At the SevenNet-l3i5 (machine-learned potential) level, NbZr2HfN4 [#119] shows an arithmetic mean of the Voigt and Reuss shear moduli of 108.5 GPa, a Hill Young's modulus E_H of 286.4 GPa, an elastic stiffness constant C11 of 486.5 GPa, an elastic stiffness constant C12 of 161.7 GPa, an elastic stiffness constant C13 of 149.4 GPa and an elastic stiffness constant C33 of 488.9 GPa.

According to DFT (PBEsol), alpha-boron suboxide (remark: without LO-TO splitting) has a highest-frequency Γ mode without LO–TO splitting of 1149 cm-1.